C_i in ruthenium dioxide (RuO2) (space group P42/mnm) (ground-state site, C source: CH4, by-product: H2) was studied in r2SCAN+rVV10 on rescaled r2SCAN geometries (remark: not checked against measurements; run without spin, though r2SCAN would give the crystal moments), where its dissolution energy neglecting zero-point vibrations equals 3.88 eV and its zero-point-corrected dissolution energy (zero-point term from r²SCAN) equals 3.38 eV. Ta_i in titanium silicon carbide (Ti3SiC2) (space group P63/mmc) was studied in RPBE on r2SCAN geometries (remark: not checked against measurements; it pushes an atom of Ti off its site), where its solution energy of Ta relative to bulk Ta equals 2.41 eV.